rhombohedral Cu3CaSe3 (R-3, rhombohedral), Pb_Ca defect, 1 in 4 by PET-OMat-S (machine-learned potential) → substitution energy 3.02 eV
tetragonal Bi2CuCa (P4/nmm, tetragonal), Sn_Bi defect (8-fold site), 1 in 16 by r2SCAN+SOC (remark: doubtful: it includes the strain energy of another functional's geometry) → substitution energy 0.22 eV
tetragonal PdRhY2 (P4/mmm, tetragonal), Ni_Pd defect, 1 in 8 by r2SCAN+rVV10 → substitution energy 1.24 eV
trigonal Sn3SeTe2 (P-3m1, trigonal), P_Se defect, 1 in 4 by MACE-MPA-0 (machine-learned potential) → substitution energy 1.09 eV
trigonal ZnS (P3m1, trigonal), Sn_S defect (site 8 of 8), 1 in 24 by vdW-DF2 (remark: doubtful: it includes the strain energy of another functional's geometry) → substitution energy 4.20 eV
rhombohedral TaTi3C2 (R-3m, rhombohedral), Ge_C defect (next to 6 Ti), 1 in 8 by SOGGA (remark: doubtful: it includes the strain energy of another functional's geometry) → substitution energy 3.30 eV
tetragonal NiZrGe (P4/nmm, tetragonal), Bi_Ge defect, 1 in 8 by r²SCAN → substitution energy 1.74 eV
Sc4AgCu2Ga (R-3m), Pd substituting for Ag, 1 in 4 by optB86b-vdW (remark: doubtful: it includes the strain energy of another functional's geometry) → substitution energy -1.33 eV